DFT results

RPBE gives the (001) surface plane of Pd7AuO12 [P2/m] (slab: large) a ΔE_ads(OH) at the RPBE level of 0.97 eV, a ΔE_ads(OOH) at the RPBE level of 4.13 eV and an E_ads(OH) − E_ads(OOH) (RPBE) of -3.16 eV.